DFT results

With r²SCAN+rVV10, we obtain for the 193Ir Mössbauer spectrum of IrAsTe4 in P2/m an isomer shift against Ir metal (Ir) of -0.63 mm/s.

Calculations on iridium-193 Mössbauer spectra of Ba<sub>3</sub>IrO<sub>7</sub> in P4/mbm with DFT-r2SCAN yield an isomer shift against Ir metal (Ir) of 2.32 mm/s.